First-principles data

- InGaZnO$_4$ in a low-density amorphous state at 5.53 g/cm³, O atom (bonded to 2 In and 1 Ga; 3.37 Å from the defect) at interstitial H (charge +1; as a hydroxyl; nearest metals Zn at 2.4 Å, Ga at 2.6 Å, Ga at 2.6 Å, In at 3.1 Å and Zn at 3.2 Å): r²SCAN (remark: not checked against measurements; a learned potential made the glass; without the cell's charged background, about 0.2 eV higher per unit of positive charge; with the core hole its sign may differ) initial-state contribution to the O 1s binding energy shift from the average over O atoms in the defect-free film -0.29 eV, defect-induced initial-state shift in the O 1s binding energy of the same atom 0.09 eV